Calculated properties

## CdSrBaB2O6 (space group Cm)
DFT (PBEsol) results
heat of formation: -2.52 eV atom⁻¹

## NbWSi2 (space group P4mm)
LAK results
heat of formation: -0.22 eV atom⁻¹

## HfSc2O2 (space group Immm)
OFR2 results
heat of formation: -2.26 eV atom⁻¹

## W2IrRh (space group P4/mmm)
DFT (LDA) results
heat of formation: -0.24 eV atom⁻¹

## Zn2ScMg (space group Fm-3m)
SevenNet-l3i5 (machine-learned potential) results
heat of formation: -0.32 eV atom⁻¹

## SrCl2 (space group Pnma)
DFT (r2SCAN) results
heat of formation: -2.84 eV atom⁻¹
observed: SrCl2 (Fm-3m): formation enthalpy = -828 kJ/mol (standard enthalpy, from Born-Haber cycle data)

## AgBa2As (space group Fm-3m)
DFT (PBEsol) results
heat of formation: -0.70 eV atom⁻¹

## AlCoIrSc (space group F-43m)
PET-OMat-S (machine-learned potential) results
heat of formation: -0.76 eV atom⁻¹

## SrZn4Pd (space group P-6m2)
r2SCAN+SOC results
heat of formation: -0.37 eV atom⁻¹

## GaRb2F5 (space group P4/mmm)
DFT (r2SCAN) results
heat of formation: -3.05 eV atom⁻¹

## ZnCu3 (space group Pmm2)
DFT (LDA) results
remark: doubtful: it includes the strain energy of another functional's geometry
heat of formation: -0.06 eV atom⁻¹
observed: ZnCu3 (phase not stated): formation enthalpy = -30.1 kJ/mol (298 K)

## CoCu2SiSe4 (space group Fmm2)
hybrid DFT (HSE06) results
remark: doubtful: it includes the strain energy of another functional's geometry
heat of formation: -0.49 eV atom⁻¹

## Nb2Si3C5 (space group R3m)
rev-vdW-DF2 results
remark: doubtful: it includes the strain energy of another functional's geometry
heat of formation: -0.04 eV atom⁻¹

## V5Ru3 (space group Cmmm)
DFT (PBEsol) results
heat of formation: -0.31 eV atom⁻¹

## SnAg2F6 (space group P-31m)
DFT (PBEsol) results
heat of formation: -1.79 eV atom⁻¹

## ordered Mg0.5Zn0.5C2N2S2 (space group I-4)
r2SCAN+rVV10+SOC results
remark: doubtful: it relaxed to a cell whose proportions differ from the given one's by over 8%
heat of formation: -0.21 eV atom⁻¹